DFT results

Calculations on Mo2Cr3Fe (R-3m) with MACE-MPA-0 (machine-learned potential) yield a formation energy of 0.1 eV per atom.

With SevenNet-0 (machine-learned potential), we obtain for W4AuGeC2 (P-6m2) a formation energy of 0.0 eV per atom.

Calculations on PbAg2GeO4 (I222) with r2SCAN yield a formation energy of -1.0 eV per atom.

Calculations on V5Pt7 (C2/m) with PBEsol yield a formation energy of -0.6 eV per atom.

Calculations on CaSeF6 (C2/m) with r2SCAN yield a formation energy of -2.6 eV per atom.

With MACE-MPA-0 (machine-learned potential), we obtain for FeMn (Pmma) a formation energy of 0.0 eV per atom.

Calculations on BiSbSTe2 (Cm) with PBEsol yield a formation energy of 0.0 eV per atom.

Calculations on Rb5CuO2Te (P4/mmm) with SevenNet-0 (machine-learned potential) yield a formation energy of -1.1 eV per atom.

With PET-OMat-S (machine-learned potential), we obtain for BiSbAs2 (R3m) (remark: doubtful: it includes the strain energy of another functional's geometry) a formation energy of 0.0 eV per atom.

Calculations on Ti5Ta (Amm2) with LDA (remark: doubtful: it includes the strain energy of another functional's geometry) yield a formation energy of 0.1 eV per atom.

With PBEsol, we obtain for YRu2GaC (Cmcm) a formation energy of -0.4 eV per atom.

With MACE-MPA-0 (machine-learned potential), we obtain for Ni7AuAl4 (Pm) a formation energy of -0.5 eV per atom.

With r2SCAN, we obtain for Sc6UO12 (R-3) a formation energy of -3.8 eV per atom.

With PBEsol, we obtain for Hf2NbVO8F2 (Cm) (remark: doubtful: two programs disagree under PBEsol) a formation energy of -3.1 eV per atom.

Calculations on C16H12S2 (P2_1) with SevenNet-l3i5+D3(BJ) (machine-learned potential) yield a formation energy of 0.0 eV per atom.

With rev-vdW-DF2, we obtain for Ga3B3N4P2 (P3m1) a formation energy of -0.3 eV per atom.

Calculations on Cd2Mg2SSe3 (P3m1) with PBEsol yield a formation energy of -0.9 eV per atom.

Calculations on Zr5In2Pb (I4/mmm) with PBEsol yield a formation energy of -0.3 eV per atom.

With r2SCAN, we obtain for GdCoPbSi2 (Ama2) (remark: doubtful: it includes the strain energy of another functional's geometry) a formation energy of -0.3 eV per atom.

Calculations on Rb2K2HgP2 (R-3m) with PBEsol+D3 yield a formation energy of -0.4 eV per atom.

Calculations on KBi2NbO6 (R3) with LDA yield a formation energy of -2.1 eV per atom.

Calculations on CaSiSeO6 (P312) with RPA@r2SCAN yield a formation energy of -2.2 eV per atom.

Calculations on Ti2TaMoC3 (P-1) (ordered P-1 structure with 80% unlike-atom pairs) with BEEF-vdW (remark: doubtful: it includes the strain energy of another functional's geometry) yield a formation energy of -0.6 eV per atom.

With r2SCAN, we obtain for CoFe (P-3m1) (remark: not the ground state) a formation energy of 0.1 eV per atom.